DFT results

transition-state theory on HSE06-D3(BJ)//r2SCAN+rVV10 predicts that the reaction O-H* + SiH2(NEt2)2 → O-SiH2(NEt2)* + HNEt2 (SiH2(NEt2)2 = bis(diethylamino)silane) on methylated amorphous SiO2 with 2.8 Si-CH3/nm² and 1.4 OH/nm² (model of SiOCH) (supercell area 1.45 nm², p_gas = 10 Pa) (remark: r2SCAN+rVV10 missed its lab check on sticking probabilities; a higher saddle may lie on the way; one patch of a glass that a learned potential made; the slab may have a lower form) has a base-10 logarithm of the per-site net rate in s⁻¹ at 150 °C, assuming no competing reactions of 2.6, a base-10 logarithm of the per-site net rate in s⁻¹ at 250 °C, assuming no competing reactions of 1.5, a base-10 logarithm of the per-site net rate in s⁻¹ at 350 °C, assuming no competing reactions of 0.7 and a base-10 logarithm of the per-site net rate in s⁻¹ at 450 °C, assuming no competing reactions of 0.1.